Simulation summary

## clean Cu(111), surface Cu atom (bonded to 9 Cu, and to Hf of the adsorbate; 0.1 Å below the adsorbate-free surface's top heavy atom; one of 2 alike) beside intact adsorbed Hf(OMe)4, adsorbed at a surface density of 1.14 × 10¹⁴ per cm²
PBEsol ΔSCF on r²SCAN+rVV10 geometries results
remark: its lab check passed, but had no case like this
Fermi-referenced Cu 2p3/2 XPS binding energy calibrated to a single measured peak: 932.68 eV
XPS chemical shift of Cu 2p3/2 from the substrate component: -0.13 eV